Formula & Case & Functional & Remark & Result \\
\hline
the aqueous oxidation of the Si-Ge bond of Si(GeH3)3-GeH3 (a cluster model of SiGe) by HO2⁻ & 3 further explicit waters, etchant at 1 mol/L, multistep oxidation & ωB97M-V/SMD//B3LYP-D4 & this method missed its lab check & free energy of the pre-reaction complex with respect to the isolated reactants at 25 °C 16.6 kJ mol⁻¹; activation free energy from the separated reactants to the first transition state (Si–O bond formation) at 25 °C 40.2 kJ mol⁻¹; ΔG of the adduct intermediate with respect to the separate reactants at 25 °C 22.9 kJ mol⁻¹; relative Gibbs energy of TS2 at 25 °C (forming Ge–O, breaking Si–Ge and O–O, separated reactants = 0) 71.1 kJ mol⁻¹; G$_{rel}$ of the product complex (25 °C, reference: infinitely separated reactants) -398.5 kJ mol⁻¹ \\
H$_{3}$PO$_{4}$ attack on a Si(OH)$_{3}$-N(CH$_{3}$)$_{2}$ cluster representing SiCN with Si–N bond rupture in aqueous medium & 3 further explicit waters, etchant at 1 mol/L, associative path & ωB97M-V/SMD//B3LYP-D4 & this method missed its lab check & free energy of the pre-reaction complex with respect to the isolated reactants at 25 °C -29.2 kJ mol⁻¹; activation free energy from the separated reactants to the first transition state (Si–O bond formation) at 25 °C -13.3 kJ mol⁻¹; ΔG of the adduct intermediate with respect to the separate reactants at 25 °C -42.5 kJ mol⁻¹; ΔG of TS2 vs. separated reactants (Si–N cleavage, 25 °C) -13.0 kJ mol⁻¹; G$_{rel}$ of the product complex (25 °C, reference: infinitely separated reactants) -101.1 kJ mol⁻¹ \\